{"compound": "4H-SiC", "system": "As–Cl defect pair (As_Si–Cl_C), 4H polytype, charge +2, Cs symmetry, atom: the defect's Cl, with 3 Si and 1 As as neighbours", "method": "DFT-r2SCAN", "largest eigenvalue of the on-site force-constant matrix (all other atoms held fixed) [eV/Å²]": 11.9, "on-site force constant along the intermediate principal axis (all other atoms fixed) [eV/Å²]": 11.7, "minimum principal value of the onsite force-constant tensor Φii (all other atoms clamped) [eV/Å²]": 10.3}
{"compound": "Si", "system": "Zn–Li defect pair (Zn_Si–Li_i), charge 0, nearly C3v symmetry, atom: the defect's Li, with 1 Zn and 9 Si as neighbours", "method": "DFT-r2SCAN", "remark": "a nearby empty level may soften the modes too much", "largest eigenvalue of the on-site force-constant matrix (all other atoms held fixed) [eV/Å²]": 4.59, "on-site force constant along the intermediate principal axis (all other atoms fixed) [eV/Å²]": 3.82, "minimum principal value of the onsite force-constant tensor Φii (all other atoms clamped) [eV/Å²]": 3.74}
{"compound": "GaN", "system": "N–N defect pair (N_i–N_i), charge 0, C1 symmetry, atom: the other of the defect's two N, with 2 N and 1 Ga as neighbours", "method": "DFT-r2SCAN", "largest eigenvalue of the on-site force-constant matrix (all other atoms held fixed) [eV/Å²]": 70.1, "on-site force constant along the intermediate principal axis (all other atoms fixed) [eV/Å²]": 50.1, "minimum principal value of the onsite force-constant tensor Φii (all other atoms clamped) [eV/Å²]": 9.67}
{"compound": "C", "space_group": "Fd-3m, cubic", "system": "Sn–C defect pair (Sn_C–C_i), charge -1, Cs symmetry, atom: the defect's C, with 3 C as neighbours", "method": "DFT-r2SCAN", "remark": "the defect has a further local mode, which wasn't calculated", "largest eigenvalue of the on-site force-constant matrix (all other atoms held fixed) [eV/Å²]": 97.2, "on-site force constant along the intermediate principal axis (all other atoms fixed) [eV/Å²]": 76.4, "minimum principal value of the onsite force-constant tensor Φii (all other atoms clamped) [eV/Å²]": 14.6}
{"compound": "fluorite CaF2", "system": "O–F defect pair (O_F–F_i), charge -1, C3v symmetry, atom: the defect's O, with 1 F and 4 Ca as neighbours", "method": "DFT-r2SCAN", "largest eigenvalue of the on-site force-constant matrix (all other atoms held fixed) [eV/Å²]": 10.4, "on-site force constant along the intermediate principal axis (all other atoms fixed) [eV/Å²]": 5.34, "minimum principal value of the onsite force-constant tensor Φii (all other atoms clamped) [eV/Å²]": 5.29}
{"compound": "InP", "system": "Si at the In position, charge +1, Td symmetry, atom: the defect's Si, with 4 P as neighbours", "method": "DFT-r2SCAN", "remark": "further local modes may be missing", "largest eigenvalue of the on-site force-constant matrix (all other atoms held fixed) [eV/Å²]": 11.9, "on-site force constant along the intermediate principal axis (all other atoms fixed) [eV/Å²]": 11.9, "minimum principal value of the onsite force-constant tensor Φii (all other atoms clamped) [eV/Å²]": 11.9}
{"compound": "MgO", "system": "N–N defect pair (N_O–N_O), charge +4, C2v symmetry, atom: one of the defect's two N, with 1 N and 4 Mg as neighbours", "method": "DFT-r2SCAN", "largest eigenvalue of the on-site force-constant matrix (all other atoms held fixed) [eV/Å²]": 114.3, "on-site force constant along the intermediate principal axis (all other atoms fixed) [eV/Å²]": 13.2, "minimum principal value of the onsite force-constant tensor Φii (all other atoms clamped) [eV/Å²]": 2.65}
{"compound": "CuAu-I ordered In0.5Ga0.5As", "system": "Be–Te defect pair (Be_Ga–Te_As), In and Ga in alternate (001) planes (the real alloy is mostly random), charge 0, Cs symmetry, atom: the defect's Be, with 3 As and 1 Te as neighbours", "method": "DFT-r2SCAN", "largest eigenvalue of the on-site force-constant matrix (all other atoms held fixed) [eV/Å²]": 6.73, "on-site force constant along the intermediate principal axis (all other atoms fixed) [eV/Å²]": 6.57, "minimum principal value of the onsite force-constant tensor Φii (all other atoms clamped) [eV/Å²]": 4.03}
{"compound": "cassiterite (SnO2)", "system": "In–N defect pair (In_Sn–N_O), charge +4, C1 symmetry, atom: the defect's N, with 2 O as neighbours", "method": "DFT-r2SCAN", "largest eigenvalue of the on-site force-constant matrix (all other atoms held fixed) [eV/Å²]": 50.2, "on-site force constant along the intermediate principal axis (all other atoms fixed) [eV/Å²]": 45.4, "minimum principal value of the onsite force-constant tensor Φii (all other atoms clamped) [eV/Å²]": 5.81}
{"compound": "HfO2", "space_group": "Pca21", "system": "N on O's site, charge +1, at a 3-fold site of O, C1 symmetry, atom: the defect's N, with 1 O and 4 Hf as neighbours", "method": "DFT-r2SCAN", "largest eigenvalue of the on-site force-constant matrix (all other atoms held fixed) [eV/Å²]": 24.3, "on-site force constant along the intermediate principal axis (all other atoms fixed) [eV/Å²]": 15.5, "minimum principal value of the onsite force-constant tensor Φii (all other atoms clamped) [eV/Å²]": 9.65}